First-principles data

PBE run on HfGe (Cmcm) finished: ΔE_f = -0.49 eV per atom
PBE run on Zn₃MgO₄ (P3m1), biaxially strained by +1% in the (0001) plane finished: lowest zone-centre optic mode frequency (negative when imaginary) = 72.68 cm⁻¹
r2SCAN+D4 run on ZnCuO₂ (P3m1), [11̄00], [0001] shear strain component = +2.25% finished: N(E) within ~0.4 eV of E_F = 0.683 states/eV per atom
PBE run on Nb₂CSi (Pmmn), pressurized to 6 GPa finished: lattice constant a = 3.087 Å, lattice parameter b = 4.730 Å, c-axis lattice parameter = 7.568 Å, ρ_calc = 6.791 g/cm³, mean nearest-neighbour distance = 2.233 Å, shortest Nb–neighbor distance in the first coordination shell = 2.108 Å
MACE-MPA-0 (machine-learned potential) run on AlGaSb₂ (P4̄m2) finished: cell volume per atom = 29.8 Å³/atom
LDA run on SiGe₃ (P4̄m2) finished: lowest zone-centre optic mode frequency (negative when imaginary) = 88.75 cm⁻¹
LDA run on potassium niobium oxide (P4mm), biaxially strained by +0.75% in the (001) plane finished: strain perpendicular to the (001) plane = -0.560 %
rev-vdW-DF2 run on Pb2CuMgO4 (P4/mmm) finished: theoretical electronic band gap = 0.00 eV